Computed values

Task: estimate the PBEsol result for cleavage along a (0001) plane doped with Ir at Co sites in Co (space group No. 194) (iridium sheet concentration 4.78/nm², equivalent to 1 in every 4 primitive planar cells, neutral supercell, split at an interlayer distance of 1.98 Å) (remark: not checked against measurements).
Answer: change in the work of rigid separation from the pure host value, per iridium atom -0.23 eV, maximum traction under rigid separation 36.0 GPa and relative shift of the maximum traction from the pure-crystal value -0.9 %

Q: What does HISS give for the Si vacancy near the interface of a SiO2 layer on 4H-SiC(11-20) (4H-SiC side of interface 1, depth 6.8 Å, site with 4 C neighbors) (remark: one site in one model; the defect moves or rebonds away from this site; the same calculation in HSE06 missed its lab check)?
A: The spacing of the (q/q−1) and (q+1/q) charge transition levels, U_eff = ε(q/q−1) − ε(q+1/q), at q = +1 is 1.03 eV, the spacing of the (q/q−1) and (q+1/q) charge transition levels, U_eff = ε(q/q−1) − ε(q+1/q), at q = 0 is -0.25 eV and the spacing of the (q/q−1) and (q+1/q) charge transition levels, U_eff = ε(q/q−1) − ε(q+1/q), at q = -1 is 0.80 eV.

Q: What does RPBE on r2SCAN geometries give for Re_{Cu} in CuAl2 (space group No. 140) (chemical potentials bounded by the elemental phases or spontaneous vacancy formation, competing compounds not considered) (remark: not checked against measurements)?
A: The defect formation energy of dissolved Re, Cu-rich chemical potentials, bulk Re reference is 0.49 eV and the defect formation energy of dissolved Re, Al-rich chemical potentials, bulk Re reference is 0.04 eV.

Q: What does r2SCAN-D4/SMD//B3LYP-D4 give for aqueous-phase Cl2 oxidation of the Ge-H bond in the GeH(GeH3)2-H cluster model of Ge (microsolvated by 3 additional waters, 1 mol/L etchant, concerted oxidation) (remark: this method missed its lab check; no saddle was found, so a constrained structure stands in for it)?
A: The Gibbs energy of the transition state relative to the separated reactants (Ge-Cl forms, H-O forms, Ge-H breaks, Cl-Cl breaks and H transfer, 25 °C) is 33.0 kJ/mol.

Q: What does r2SCAN+rVV10 give for a wurtzite Ga0.67Sc0.33N(0001) capacitor with short-circuited Cu(111) electrodes (8 cation monolayers, minority cation in zigzag chains, fcc Cu lattice-matched to the film, abrupt monodomain model, interface on the head side of the polarization) (remark: not checked against measurements)?
A: The areal density of Ga(film)–Cu(electrode) contacts is 16.4 per nm², the minimum d(Ga–Cu) across the interface (film Ga, electrode Cu) is 2.47 angstrom, the avg. contact length, film Ga to electrode Cu is 2.68 angstrom, the areal density of Sc(film)–Cu(electrode) contacts is 16.4 per nm², the minimum d(Sc–Cu) across the interface (film Sc, electrode Cu) is 2.67 angstrom and the avg. contact length, film Sc to electrode Cu is 3.14 angstrom.

Task: estimate the PBE0-D3(BJ)//ωB97X-D3(BJ) result for the protonolysis reaction Ti(OH)F3(g) + H2O(g) → Ti(OH)2F2(g) + HF(g) (remark: the same calculation in ωB97M-V missed its lab check on activation energies; the saddle lies below the separated products).
Answer: 298 K activation enthalpy for the singlet channel measured from the separated-reactant asymptote 29.7 kJ mol⁻¹

Task: estimate the HSE06 on r2SCAN geometries result for an O atom (bonded to 2 In and 1 Ga; 2.82 Å from the defect) at an O vacancy (charge +2; the missing O was bonded to 3 In; nearest metals In at 2.2 Å, In at 2.3 Å, In at 2.4 Å, Ga at 3.6 Å and Ga at 3.8 Å) in In-Ga-O in the amorphous phase (In:Ga at. ratio 3:1) (remark: such values missed their lab check; a learned potential made the glass; includes a lasting rearrangement of the glass).
Answer: C_Q (e²qQ/h) of ¹⁷O 6.65 MHz

Task: estimate the r2SCAN on r2SCAN+rVV10 geometries result for a free-standing (101) slab of tetragonal (P42/nmc) HfO2 with 6 cation layers (indices referred to a 3.6 × 3.6 × 5.2 Å cell, clean surfaces, 2 In substituting for Hf and 1 O vacancy per 45 Å² surface cell, dopants in the second cation layer from the surface) (remark: the same calculation in r2SCAN+rVV10 missed its lab check; the doped film is only metastable; the doped film is only metastable with the dopants in the middle; includes a rearrangement of a face with the dopants in the middle).
Answer: In segregation energy relative to the film centre, negative when favourable -0.394 eV per In